Simulation summary

| Formula | Case | Theory | Remark | Result |
|---|---|---|---|---|
| adsorbate-free Au(111) surface | ordered monolayer of the phosphonic acid C8H19O3P (R-PO(OH)2 → RPO3H* + ½ H2, R = octyl), 4.58 molecules per nm², 1 per cell | optB88-vdW on rev-vdW-DF2 geometries | not checked against measurements; without the herringbone reconstruction | reaction energy per molecule (from the uncoated surface and the gas, negative if favourable) -1.43 eV |
| adsorbate-free Cu(111) surface | ordered monolayer of the thiol C11H22S (R-SH → RS* + ½ H2, R = undec-10-enyl), 4.55 molecules per nm², 1 per cell | rev-vdW-DF2 | not checked against measurements; without the metal adatoms that real thiolates bind | reaction energy per molecule (from the uncoated surface and the gas, negative if favourable) -1.93 eV; reaction energy per area (from the uncoated surface and the gas, negative if favourable) -8.8 eV/nm² |
| WO₃(001) (monoclinic, clean surface) | ordered monolayer of the thiol C11H24S (R-SH → RS* + H*, R = undecyl, H* on a surface anion), 3.69 molecules per nm², 2 per cell | optB88-vdW on rev-vdW-DF2 geometries | not checked against measurements; protons moved, so the layer isn't quite the equation's product | reaction energy per molecule (from the uncoated surface and the gas, negative if favourable) -2.24 eV |
| HfO₂(1̄11) (monoclinic, clean surface) | ordered monolayer of the amine C6H7N (R-NH2 → RNH2*, R = phenyl), 2.29 molecules per nm², 1 per cell | r²SCAN+rVV10 on rev-vdW-DF2 geometries | not checked against measurements | reaction energy per molecule (from the uncoated surface and the gas, negative if favourable) -1.80 eV |